* CH3NHCH2(ads) → CH3NHCH(ads) + H(ads) on the Ru(10-11) surface: optB88-vdW//rev-vdW-DF2 (remark: not checked against measurements) reaction energy with each species adsorbed separately -0.30 eV
* CHC(O)O* + O* -> CC(O)O* + OH* on Mo (110): RPBE//rev-vdW-DF2 (remark: not checked against measurements) reaction energy with each species adsorbed separately 1.11 eV